First-principles data

With r²SCAN, we obtain for Al4Ga2Zn (P21/m) a reflectance at 450 nm of 91 %, a reflectance at 550 nm of 91 %, a reflectance at 633 nm of 91 % and a reflectance at 650 nm of 91 %.
With r2SCAN+rVV10, we obtain for IrRhRbSb2 (I-4m2) a reflectance at 450 nm of 38 %, a reflectance at 550 nm of 46 %, a reflectance at 633 nm of 43 % and a reflectance at 650 nm of 43 %.
With r²SCAN, we obtain for Pt7MgAs2 (I4/mmm) a reflectance at 450 nm of 59 %, a reflectance at 550 nm of 61 %, a reflectance at 633 nm of 61 % and a reflectance at 650 nm of 61 %.
With r2SCAN+rVV10, we obtain for Au2La3As4 (C2/m) a reflectance at 450 nm of 46 %, a reflectance at 550 nm of 44 %, a reflectance at 633 nm of 45 % and a reflectance at 650 nm of 45 %.
With r²SCAN, we obtain for IrNiPu (Imma) a reflectance at 450 nm of 53 %, a reflectance at 550 nm of 58 %, a reflectance at 633 nm of 65 % and a reflectance at 650 nm of 65 %.
Calculations on Sn3Pd2Sr2 (C2/m) with r²SCAN yield a reflectance at 450 nm of 49 %, a reflectance at 550 nm of 53 %, a reflectance at 633 nm of 52 % and a reflectance at 650 nm of 53 %.
With r²SCAN, we obtain for Ni4La5 (C2/m) a reflectance at 450 nm of 55 %, a reflectance at 550 nm of 59 %, a reflectance at 633 nm of 62 % and a reflectance at 650 nm of 62 %.
Calculations on V6Mo5Ru (Immm) with r²SCAN yield a reflectance at 450 nm of 56 %, a reflectance at 550 nm of 61 %, a reflectance at 633 nm of 61 % and a reflectance at 650 nm of 61 %.